DFT results

formula; system; theory; remark; ¹⁷O quadrupolar coupling constant C_Q [MHz]
amorphous form of InGaZnO4; O atom (bonded to 3 In and 1 Ga at 1.93 to 2.26 Å), quenched structure 8, no defects; r²SCAN with semicore states; "such values missed their lab check; a learned potential made the glass"; -2.11